Simulation summary

r2SCAN+rVV10 run on SiMe3F adsorbed on α-cristobalite SiO2(101) with 2.4 OSiMe3 and 2.4 OH per nm², adsorbed as the whole molecule, 0.61 per square nanometre (remark: distant slab atoms move, so it may depend on the cell's size; one of several forms of this termination) finished: shortest H···F hydrogen-bond distance (surface O-H donor) = 2.03 Å, largest-magnitude change in Si-F bond length on adsorption (signed) = 0.016 Å